Computed values

Compound, Symmetry, Case, Theory, Result
monoclinic Ag₄PdNiSn₂, Pm, "under biaxial strain of +3% in the (001) plane, other dimensions fixed", SevenNet-0 (machine-learned potential), ΔE vs. the undeformed cell 17.00 meV per atom; mean in-plane normal stress in the tension-positive convention 4.572 GPa
4H-carborundum, -, +0.8% [1-100] uniaxial strain, Vashishta (force field), ΔE vs. the undeformed cell 0.684 meV per atom; axial stress under uniaxial loading (tensile positive) 2.639 GPa
Be12V, I4/mmm, -0.5% biaxial strain in the (001) plane, PET-OMat-S (machine-learned potential), ΔE vs. the undeformed cell 0.423 meV per atom; mean in-plane normal stress in the tension-positive convention -1.637 GPa
tetragonal Cu₂InGaSe₄, I-42m, "[001] axis strained by +2.25%, remaining dimensions unchanged", SevenNet-l3i5 (machine-learned potential), ΔE vs. the undeformed cell 2.776 meV per atom; axial stress under uniaxial loading (tensile positive) 1.651 GPa
β-tridymite silicon(IV) oxide, P6₃/mmc, "under biaxial strain of +1.6% in the (10-10) plane, other dimensions fixed", non-SCC DFTB (tight binding), ΔE vs. the undeformed cell 9.215 meV per atom; mean in-plane normal stress in the tension-positive convention 5.515 GPa
Ti3CN2, Immm, -2.4% biaxial strain in the (010) plane, GFN1-xTB (tight binding), ΔE vs. the undeformed cell 15.13 meV per atom; mean in-plane normal stress in the tension-positive convention -11.43 GPa
trigonal Sc₂InN₃, P-3m1, +3% isotropic strain within the (0001) plane, DFT-LDA, ΔE vs. the undeformed cell 28.87 meV per atom; mean in-plane normal stress in the tension-positive convention 13.01 GPa
MAX-phase Ti₂CGe, -, "[0001] axis strained by +3%, remaining dimensions unchanged", SevenNet-l3i5 (machine-learned potential), ΔE vs. the undeformed cell 7.112 meV per atom; axial stress under uniaxial loading (tensile positive) 5.612 GPa
SnPbHf2O6, Amm2, +2% biaxial strain in the (010) plane, SevenNet-0 (machine-learned potential), ΔE vs. the undeformed cell 7.807 meV per atom; mean in-plane normal stress in the tension-positive convention 4.189 GPa
trigonal SnGeSSe₃, P3m1, +1% [1-100] uniaxial strain, PET-MAD-S 1.6+D3(BJ) (machine-learned potential), ΔE vs. the undeformed cell 0.652 meV per atom; axial stress under uniaxial loading (tensile positive) 0.823 GPa
tetragonal PdAgCu₂, P4/mmm, "under biaxial strain of +1.5% in the (001) plane, other dimensions fixed", EAM (force field), ΔE vs. the undeformed cell 5.290 meV per atom; mean in-plane normal stress in the tension-positive convention 3.869 GPa
monoclinic TaMo₅N₆, C2/m, "under biaxial strain of +3% in the (001) plane, other dimensions fixed", MACE-MPA-0 (machine-learned potential), ΔE vs. the undeformed cell 44.28 meV per atom; mean in-plane normal stress in the tension-positive convention 20.81 GPa